DFT results

## the third transition state in the aqueous cleavage of the Si-As bond of SiF3-AsH2 (a cluster model of arsenic-doped silicon) by water, 3 further explicit waters, in pure water, associative path; at this point: Si-As breaks and 2 H transfers
B3LYP-D4/C-PCM results
distance between the central Si and the leaving As: 2.490 Å
unsigned wavenumber of the imaginary mode: 1089 cm-1

## first transition state in the aqueous cleavage of the Si-As bond of SiH2(OH)-AsH2 (a cluster model of arsenic-doped silicon) by water (helped by H3PO4), 3 further explicit waters, etchant at 1 mol/L, direct path with no adduct; at this point: H transfer
B3LYP-D4/C-PCM results
distance between the central Si and the leaving As: 2.390 Å
unsigned wavenumber of the imaginary mode: 736 cm-1